Calculated properties

At the OFR2 level, BaGaP2O8 in P-3 shows an electronic DOS in a window of about ±0.4 eV centered on the Fermi energy of 0.665 states/eV per atom.

According to DFT-PBEsol, TaW3Mo3N7 in Cm has an electronic DOS in a window of about ±0.4 eV centered on the Fermi energy of 0.475 states/eV per atom.

At the DFT-PBEsol level, a neutral As vacancy (site 1 of 2) in GaAl2N2As in P3m1 (48-atom cell) shows an electronic DOS in a window of about ±0.4 eV centered on the Fermi energy of 0.146 states/eV per atom.

According to BEEF-vdW, neutral antisite Nb on the Rh sublattice (Nb_Rh) (site 2 of 2) in HfNbRh6 in P4/mmm (32-atom supercell) has an electronic DOS in a window of about ±0.4 eV centered on the Fermi energy of 0.740 states/eV per atom.

According to optB88-vdW, a Pt substitutional on Ir (Pt_Ir) in Hf2TaIr in P4/mmm (on 1 of 8 sublattice sites) has an electronic DOS in a window of about ±0.4 eV centered on the Fermi energy of 0.847 states/eV per atom.

At the r2SCAN+SOC level, WMo2Ru3 in P-6m2 shows an electronic DOS in a window of about ±0.4 eV centered on the Fermi energy of 0.861 states/eV per atom.

According to DFT-PBEsol, the neutral Ti vacancy (Vac_Ti) in Zr2Ti2VN5 in R-3m (40-atom supercell) has an electronic DOS in a window of about ±0.4 eV centered on the Fermi energy of 0.398 states/eV per atom.

According to DFT (LDA), a P substitutional on Se (P_Se) in Sc5CSe4 in I4/m (on 1 of 12 sublattice sites) has an electronic DOS in a window of about ±0.4 eV centered on the Fermi energy of 0.455 states/eV per atom.

According to DFT-PBEsol, a Li substitutional on Rh (Li_Rh) in L12 TaRh3 in Pm-3m (on 1 of 24 sublattice sites) has an electronic DOS in a window of about ±0.4 eV centered on the Fermi energy of 0.623 states/eV per atom.

At the PBEsol+SOC level, a Pd substitutional on Ir (Pd_Ir) in UIrSi3 in I4mm (on 1 of 5 sublattice sites) (remark: doubtful) shows an electronic DOS in a window of about ±0.4 eV centered on the Fermi energy of 1.237 states/eV per atom, a cell spin magnetic moment of 7.916 Bohr magnetons, a highest spin magnetic moment among all atomic sites of 1.536 Bohr magnetons and a maximum absolute site-resolved orbital moment m_orb of 1.894 Bohr magnetons.

At the DFT-HSE06 level, a Pt substitutional on Ir (Pt_Ir) in Ir3Sn7 in Im-3m (on 1 of 12 sublattice sites) shows an electronic DOS in a window of about ±0.4 eV centered on the Fermi energy of 0.225 states/eV per atom.

At the r2SCAN+SOC level, the neutral Mg vacancy (V_Mg) in Mg2Pt9Sb in P4/mmm (24-atom supercell) shows an electronic DOS in a window of about ±0.4 eV centered on the Fermi energy of 0.674 states/eV per atom.

According to DFT-PBEsol, BaPd2P in I41/amd has an electronic DOS in a window of about ±0.4 eV centered on the Fermi energy of 0.403 states/eV per atom.

At the DFT-HSE06 level, the neutral Ni vacancy (V_Ni) (next to 6 Al and 2 Ti) in TiCoNi4Al4 in P1 (30-atom supercell) shows an electronic DOS in a window of about ±0.4 eV centered on the Fermi energy of 0.359 states/eV per atom.

At the DFT-PBEsol level, Si substituting for Ga in TaV2Ga in P4/mmm (1 in 8) shows an electronic DOS in a window of about ±0.4 eV centered on the Fermi energy of 0.833 states/eV per atom.

According to HSE06+D3(BJ), TaSn3SSe7 in Pm has an electronic DOS in a window of about ±0.4 eV centered on the Fermi energy of 0.123 states/eV per atom.

At the DFT-HSE06 level, the neutral As vacancy (V_As) in PtAs in P-3m1 (36-atom supercell) shows an electronic DOS in a window of about ±0.4 eV centered on the Fermi energy of 0.333 states/eV per atom.

According to SOGGA, a neutral C interstitial in Na in Im-3m (32-atom cell) (remark: doubtful) has an electronic DOS in a window of about ±0.4 eV centered on the Fermi energy of 0.531 states/eV per atom.

According to DFT-PBEsol, Mg substituting for Ge in NbGe2 in P3212 (1 in 18) has an electronic DOS in a window of about ±0.4 eV centered on the Fermi energy of 0.349 states/eV per atom.

At the DFT-HSE06 level, a Cd substitutional on In (Cd_In) (site 2 of 2) in Mg12PtIn3 in P4/mmm (on 1 of 6 sublattice sites) shows an electronic DOS in a window of about ±0.4 eV centered on the Fermi energy of 0.363 states/eV per atom.

At the DFT-HSE06 level, Ni2Zr3Ge4 in C2/m shows an electronic DOS in a window of about ±0.4 eV centered on the Fermi energy of 0.355 states/eV per atom.

At the DFT-PBEsol level, Ga substituting for Ge in SmNi2Ge2 in I4/mmm (1 in 10) shows an electronic DOS in a window of about ±0.4 eV centered on the Fermi energy of 2.115 states/eV per atom, an electron spin polarization in an energy window around E_F of 64.79 %, a cell spin magnetic moment of 28.88 Bohr magnetons and a highest spin magnetic moment among all atomic sites of 5.514 Bohr magnetons.

At the HSEsol+SOC level, Zr substituting for Y in Y2Co3Ge in R-3m (1 in 8) shows an electronic DOS in a window of about ±0.4 eV centered on the Fermi energy of 0.468 states/eV per atom.

At the DFT-r2SCAN level, neutral antisite Rh on the Ru sublattice (Rh_Ru) in RuRh3 in I4/mmm (32-atom supercell) shows an electronic DOS in a window of about ±0.4 eV centered on the Fermi energy of 1.181 states/eV per atom.

At the DFT-HSE06 level, InAu2Sb in Pm shows an electronic DOS in a window of about ±0.4 eV centered on the Fermi energy of 0.346 states/eV per atom.

At the BLYP level, Ni4Cu3In3 in P-3m1 shows an electronic DOS in a window of about ±0.4 eV centered on the Fermi energy of 0.563 states/eV per atom.

At the MS1 level, a Ge substitutional on C (Ge_C) (next to 6 Hf) in Hf2Nb2WC5 in R3m (on 1 of 20 sublattice sites) shows an electronic DOS in a window of about ±0.4 eV centered on the Fermi energy of 0.280 states/eV per atom.

At the DFT-PBEsol level, VRuCoNi in Pmmm shows an electronic DOS in a window of about ±0.4 eV centered on the Fermi energy of 0.950 states/eV per atom, an electron spin polarization in an energy window around E_F of -2.01 %, a Voigt–Reuss–Hill shear modulus of 138.3 GPa, a polycrystalline Young's modulus (Hill) of 353.3 GPa, a highest spin magnetic moment among all atomic sites of 0.576 Bohr magnetons and a Poisson's ratio ν_H in the Hill approximation of 0.278.

At the DFT-HSE06 level, a Ga substitutional on Al (Ga_Al) (next to 3 Mg and 6 Y) in MgYAl in P31m (on 1 of 9 sublattice sites) shows an electronic DOS in a window of about ±0.4 eV centered on the Fermi energy of 0.235 states/eV per atom.

According to DFT-r2SCAN, a Ga substitutional on Ni (Ga_Ni) (next to 3 Co, 3 Cu and 6 Ni) in CoNiCu2 in P3m1 (12.5% Ga-doped) has an electronic DOS in a window of about ±0.4 eV centered on the Fermi energy of 0.607 states/eV per atom, an electron spin polarization in an energy window around E_F of -39.71 %, a cell spin magnetic moment of 16.38 Bohr magnetons and a highest spin magnetic moment among all atomic sites of 1.929 Bohr magnetons.

According to DFT-HSE06, neutral antisite Ta on the W sublattice (Ta_W) (site 1 of 2) in Ta3W2N5 in Amm2 (50-atom supercell) has an electronic DOS in a window of about ±0.4 eV centered on the Fermi energy of 0.276 states/eV per atom.

According to DFT (LDA), the neutral F vacancy (V_F) (6-fold site) in Cs2HgF5 in P4/mmm (32-atom supercell) has an electronic DOS in a window of about ±0.4 eV centered on the Fermi energy of 0.391 states/eV per atom.